When a nanosheet of WReSe₃S is calculated with DFT (PBEsol) (remark: doubtful: the cell and its end members may not have kept one structure), the mixing enthalpy ΔH_mix with respect to WReS₄ and WReSe₄ in the same 2D structure is 10.01 meV per atom.
When a nanosheet of WReSeS₃ is calculated with optB88-vdW (remark: doubtful: the cell and its end members may not have kept one structure), the mixing enthalpy ΔH_mix with respect to WReS₄ and WReSe₄ in the same 2D structure is -9.393 meV per atom.